Simulation summary

[DFT-r2SCAN] CsK2RbAu2P2 (space group Pm, no. 6): mean interatomic distance between cesium and its 15 nearest neighbouring atoms = 3.783 Å, mean interatomic distance between potassium and its 15 nearest neighbouring atoms = 3.789 Å